Calculated properties

tetragonal lanthanum oxychloride(100) surface, 6.2 Å thick film | WC | ionization energy 5.3 eV
Mg$_{2}$STe(010) surface (Cm), 10.8 Å thick film | HSE06 hybrid DFT | ionization energy 6.2 eV